Within PET-OMAD-S (machine-learned potential), Pt1 Si2 Zr1 (Pmc21) is found to have an E_f of -0.68 eV/atom. Within PBE, Mn1 Sb2 W1 (P-3m1) is found to have an average volume per atom of 20.9 Å³/atom.